Calculations on the (100) surface of MnB (Cmcm) (8.7 Å film) with SOGGA yield a magnetic moment of 1.07 μB/atom. With PET-OMat-S (machine-learned potential), we obtain for a germanium-on-phosphorus substitution (site 5 of 5) in Ba$_2$P$_7$Br (P2$_1$/m, No. 11) (1 in 28) a substitutional energy of 1.17 eV. With SG4, we obtain for the (110) surface of TaRh4Al5 (P4/mmm) (8.3 Å film) a density of states within about 0.2 eV of the Fermi energy of 0.488 states/eV per atom. Calculations on a neutral tellurium vacancy (site 1 of 5) in PtSeTe (P3m1, No. 156) (45-atom cell) with r2SCAN+D3(BJ) yield a density of states within about 0.4 eV of the Fermi energy of 0.330 states/eV per atom.